[PET-OMat-S (machine-learned potential)] SnGe3Si2N8 in Pm, neutral nitrogen vacancy (site 2 of 8), 28-site supercell, all Δμ = 0 relative to the elemental phases: formation energy = 1.7 eV
[DFT-PBE] TaTi3Si3Ge in Pmm2, neutral Si-on-Ti antisite (site 3 of 3), 32-atom cell, from the pure elements: formation energy = 1.4 eV
[SevenNet-0 (machine-learned potential)] LiBiTi2O6 in Pm, neutral oxygen vacancy (next to 2 Ti), 30-site supercell, all Δμ = 0 relative to the elemental phases: formation energy = 5.1 eV
[DFT (LDA)] CuAl3 in P4/mmm, neutral aluminum-on-copper antisite defect, 32-site supercell, μ_Cu at the Cu-rich limit (remark: doubtful: it includes the strain energy of another functional's geometry): formation energy = 0.5 eV
[PET-OMat-S (machine-learned potential)] InAl5N6 in R3, neutral aluminum vacancy (site 1 of 3), 24-site supercell, all Δμ = 0 relative to the elemental phases: formation energy = 8.9 eV
[DFT-PBE] CaHfO2F2 in R3m, neutral fluorine vacancy (7-fold site), 24-site supercell, all Δμ = 0 relative to the elemental phases (remark: doubtful: it includes the strain energy of another functional's geometry): formation energy = 6.5 eV
[rev-vdW-DF2] TiWSi4 in F222, neutral silicon vacancy (next to 9 Si, 3 Ti and 2 W), 36-site supercell, all Δμ = 0 relative to the elemental phases (remark: doubtful: it includes the strain energy of another functional's geometry): formation energy = 1.3 eV
[rev-vdW-DF2] InGaTe2 in Pm, neutral In vacancy (site 3 of 3), 24-atom cell, from the pure elements (remark: doubtful: it includes the strain energy of another functional's geometry): formation energy = 0.1 eV
[PBE+D3(BJ)] WMoSSe3 in P3m1, neutral molybdenum vacancy, 24-site supercell, all Δμ = 0 relative to the elemental phases: formation energy = 5.2 eV
[PET-OMAD-S (machine-learned potential)] TaWSSe3 in P3m1, neutral interstitial copper atom, 24-site supercell, all Δμ = 0 relative to the elemental phases (remark: doubtful: it includes the strain energy of another functional's geometry): formation energy = 0.7 eV
[PBE+D3(BJ)] WSSe in P3m1, neutral sulfur vacancy (site 2 of 4), 36-site supercell, all Δμ = 0 relative to the elemental phases: formation energy = 3.6 eV
[WC] BaSrRh4Ge4 in C2/m, neutral Ge vacancy (site 1 of 2), 30-atom cell, from the pure elements (remark: doubtful: it includes the strain energy of another functional's geometry): formation energy = 3.0 eV
[DFT-PBE] Li2MgSi in P-43m, neutral magnesium vacancy (next to 8 Li, 2 Mg and 4 Si), 32-site supercell, all Δμ = 0 relative to the elemental phases (remark: doubtful: it includes the strain energy of another functional's geometry): formation energy = 0.4 eV
[DFT-PBE] HfZrN2 in P-6m2, neutral N vacancy, 36-atom cell, from the pure elements: formation energy = 3.3 eV
[PBE+D3(BJ)] ZrSnS4 in P-3m1, neutral sulfur vacancy (next to 3 Zr), 24-site supercell, all Δμ = 0 relative to the elemental phases: formation energy = 3.9 eV
[rev-vdW-DF2] 2H-MoSe2 in P63/mmc, neutral Mo vacancy, 24-atom cell, Mo-rich: formation energy = 5.1 eV
[WC] orthorhombic ruthenium diboride, neutral interstitial oxygen atom, 24-site supercell, μ_B at the B-rich limit (remark: doubtful: it includes the strain energy of another functional's geometry): formation energy = 0.8 eV
[PBEsol+D3(BJ)] Al2NP in R3m, neutral N vacancy, 28-atom cell, from the pure elements (remark: doubtful: it includes the strain energy of another functional's geometry): formation energy = 3.6 eV
[r²SCAN+D3(BJ)] BiSbTe3, neutral tellurium-on-bismuth antisite defect in a sheet, 35-site supercell, all Δμ = 0 relative to the elemental phases (remark: doubtful: it includes the strain energy of another functional's geometry): formation energy = 1.6 eV
[PET-OMat-S (machine-learned potential)] Mg3ZnO4 in Pm-3m, neutral zinc-on-magnesium antisite defect, 32-site supercell, all Δμ = 0 relative to the elemental phases: formation energy = 2.8 eV
[rSCAN] NbWMoSi6 in I4mm, neutral niobium vacancy, 36-site supercell, all Δμ = 0 relative to the elemental phases (remark: doubtful: it includes the strain energy of another functional's geometry): formation energy = 4.8 eV
[DFT (LDA)] Rb3TaO8 in I-42m, neutral rubidium vacancy (12-fold site), 24-site supercell, all Δμ = 0 relative to the elemental phases: formation energy = 4.5 eV
[optB88-vdW] anti-CdI2-type ditantalum carbide, neutral carbon vacancy, 27-site supercell, μ_C at the C-rich limit (remark: doubtful: it includes the strain energy of another functional's geometry): formation energy = 3.3 eV
[WC] PbSn2SSe2 in P-3m1, neutral tin vacancy, 24-site supercell, all Δμ = 0 relative to the elemental phases (remark: doubtful: it includes the strain energy of another functional's geometry): formation energy = 1.2 eV